DFT results

GGA-PBEsol run on La3Co3Bi [No. 176] finished: softest optical mode frequency at q = 0 (negative if unstable) = -56.90 1/cm
PET-OMAD-S (machine-learned potential) run on YZrN2 [R-3m] finished: softest optical mode frequency at q = 0 (negative if unstable) = 161.5 1/cm
MACE-MPA-0 (machine-learned potential) run on Zn4SSe2Te [No. 160] finished: softest optical mode frequency at q = 0 (negative if unstable) = 35.62 1/cm
PET-OMAD-S (machine-learned potential) run on VWPd4 [No. 123] finished: softest optical mode frequency at q = 0 (negative if unstable) = 64.55 1/cm
Stillinger-Weber (force field) run on Cd3HgS2Te2 [No. 156] finished: softest optical mode frequency at q = 0 (negative if unstable) = 36.47 1/cm
GGA-PBEsol run on Hf2TaIr [P4/mmm] finished: softest optical mode frequency at q = 0 (negative if unstable) = 104.3 1/cm
GGA-PBEsol run on MgAgCuIn [F-43m] finished: softest optical mode frequency at q = 0 (negative if unstable) = 92.44 1/cm
GGA-PBEsol run on ScTi2PtN [I4/mcm] finished: softest optical mode frequency at q = 0 (negative if unstable) = 70.04 1/cm
GGA-PBEsol run on La2AlSi [No. 26] finished: softest optical mode frequency at q = 0 (negative if unstable) = 63.39 1/cm
GGA-PBEsol run on ZrInSb2 [No. 38] finished: softest optical mode frequency at q = 0 (negative if unstable) = 62.76 1/cm
PET-OMat-S (machine-learned potential) run on HfTaAg [No. 129] finished: softest optical mode frequency at q = 0 (negative if unstable) = 72.06 1/cm
GGA-PBEsol run on Ba6Sr8Ni [No. 148] finished: softest optical mode frequency at q = 0 (negative if unstable) = 39.84 1/cm